DFT results

| Formula | Symmetry | System | Method | Result |
|---|---|---|---|---|
| Ba2Cu3O5 | Immm | - | HISS | density of states within about 0.2 eV of the Fermi energy 0.199 states/eV per atom |
| orthorhombic CaGa2Ru | #62 | (001) face, 8.8 Å thick | HISS | density of states within about 0.2 eV of the Fermi energy 0.425 states/eV per atom |
| tetragonal Au3Ni4 | #139 | (100) face, 6.9 Å thick | r²SCAN | density of states within about 0.2 eV of the Fermi energy 0.852 states/eV per atom; spin polarization near the Fermi level -64.09 %; largest local magnetic moment (spin contribution) 0.911 μ_B |
| cubic GeTa | #198 | (001) face, 12.7 Å thick | HSE06 | density of states within about 0.2 eV of the Fermi energy 0.298 states/eV per atom |